DFT results

ZrP2O6F2 (P-3m1) | HSE06+D3(BJ) | energy of formation -2.9 eV/atom
CaMgGe3 (Pmn21) | LDA (remark: doubtful: it includes the strain energy of another functional's geometry) | energy of formation -0.2 eV/atom
Ga1 Zr1 (No. 123) | LDA | energy of formation -0.6 eV/atom
Al1 As1 Ga4 N4 (No. 119), under 10 GPa | r2SCAN | lattice constant a 3.282 Å | lattice constant c 22.81 Å | density 5.906 g/cm³ | mean distance to the nearest neighbour 1.966 Å | shortest distance from Ga to its first shell of neighbours 1.947 Å | longest distance from Ga to its first shell of neighbours 1.950 Å
KBaHgBi (F-43m) | HSEsol | computed smallest direct gap 1.260 eV
S2 Se4 Sn2 Zr1 (No. 12), under 1 GPa | rev-vdW-DF2 | computed band gap 0.0 eV
Au2CuIn (I4/mmm) | PET-OMat-S (machine-learned potential) | elastic constant C44 22.40 GPa | Poisson's ratio (Hill average) 0.443 | longitudinal speed of sound in a polycrystal 2.984 km/s | transverse speed of sound in a polycrystal 0.958 km/s | elastic Debye temperature 125.2 K
As1 Nb1 (No. 129) | PBEsol | density 8.289 g/cm³ | mean distance to the nearest neighbour 2.620 Å | lattice constant a 3.408 Å | lattice constant c 5.790 Å | mean distance from the Nb site to its 6 nearest neighbours 2.712 Å; vs lab value: As1 Nb1 (tetragonal, I41md): density = 7.93 g/cm³
In1 Pd3 Se2 Sn1 (No. 166) | PET-OMat-S (machine-learned potential) | energy of formation -0.4 eV/atom
Ga1 La2 Ni1 (No. 123) | LDA | energy of formation -0.4 eV/atom
O12 Se3 Te1 (No. 3), sheared by +3% between the [001] and [010] axes | r2SCAN+D4+SOC | computed band gap 1.6 eV
As2 Ge1 Mg1 (No. 122) | HSE06 | highest zone-centre vibration of the computed cell 294.6 cm⁻¹
Bi1 Se1 Zr1 (No. 71) | LDA (remark: without LO-TO splitting) | top optical phonon 228 cm-1
MnTe (Cmc21) | r2SCAN | largest spin moment on one atom 4.351 μB; vs lab value: MnTe (NiAs type, P63/mmc): ordered moment = 5 μB (for Mn)
Bi1 Na2 Sb1 Se4 (No. 10) | PBEsol | lowest optical phonon at the zone centre (negative if imaginary) 46.38 cm⁻¹
layered perovskite Rb2MgF4 | r2SCAN | volume 16 Å³/atom